formula & space group & functional & result \\
\hline
Tl$_{2}$PbMgO$_{6}$ & R3 & r²SCAN & effective mass of holes in the a–b plane 3.0 m₀; c-axis hole mass m$_{h}$,c 5.2 m₀ \\
C$_{11}$H$_{8}$AuCl$_{2}$N & Cc & r2SCAN+rVV10 & effective mass of holes at 7° to the a-axis 5.7 m₀; valence-band hole effective mass at an angle of 7° to the reciprocal axis c* 9.8 m₀; hole effective mass along the b axis 14 m₀ \\
AlSnTaO$_{6}$ & P-31c & r²SCAN & effective mass of holes in the a–b plane 8.0 m₀; c-axis hole mass m$_{h}$,c 0.80 m₀ \\
K$_{3}$CeDy$_{3}$Se$_{8}$ & R-3m & r2SCAN+rVV10 & effective mass of holes in the a–b plane 0.74 m₀; c-axis hole mass m$_{h}$,c 8.4 m₀ \\
AcMg$_{2}$VN$_{4}$ & Pmn2$_{1}$ & r²SCAN & hole eff. mass (a direction) 0.71 m₀; hole effective mass along the b axis 3.2 m₀; c-axis hole mass m$_{h}$,c 7.7 m₀ \\
K$_{2}$ScIO$_{6}$ & R-3m & r²SCAN & effective mass of holes in the a–b plane 2.9 m₀ \\
Mg$_{2}$TiTa$_{2}$N$_{6}$ & C2/m & r²SCAN & hole eff. mass (a direction) 0.34 m₀; hole effective mass along the b axis 0.36 m₀; m$_{h}$* (⊥ ab plane) 5.1 m₀ \\
C$_{14}$H$_{14}$ClNO$_{5}$ & P2$_{1}$ & r2SCAN+rVV10 & hole effective mass along the b axis 1.4 m₀ \\
MgCrO$_{3}$ & Pnma & r2SCAN+U & hole effective mass along the b axis 2.5 m₀; hole eff. mass (a direction) 3.9 m₀; c-axis hole mass m$_{h}$,c 3.9 m₀ \\
Bi$_{2}$ZnO$_{4}$ & C2/m & r²SCAN & hole effective mass along the b axis 0.89 m₀; hole mass along an axis tilted 2° from [10−1] 0.96 m₀; hole mass along an axis tilted 25° from [101] 1.9 m₀ \\
K2TlTaTe4 & I-4 & r2SCAN+rVV10 & effective mass of holes in the a–b plane 3.3 m₀; c-axis hole mass m$_{h}$,c 3.4 m₀ \\
SmMoO$_{4}$Cl & C2/m & r²SCAN & c-axis hole mass m$_{h}$,c 0.60 m₀ \\
Li$_{2}$PmYS$_{4}$ & P2/m & r²SCAN & m$_{h}$* normal to the bc plane 0.45 m₀; c-axis hole mass m$_{h}$,c 2.3 m₀; hole effective mass along the b axis 2.3 m₀ \\
Sr3In2(SeO3)6 & R-3c & r²SCAN & effective mass of holes in the a–b plane 42 m₀; c-axis hole mass m$_{h}$,c 28 m₀ \\
CsMnRhCl6 & P312 & r2SCAN+U+rVV10 & effective mass of holes in the a–b plane 11 m₀; c-axis hole mass m$_{h}$,c 22 m₀ \\
GaCr$_{2}$VO$_{6}$ & R3 & r2SCAN+U & effective mass of holes in the a–b plane 38 m₀ \\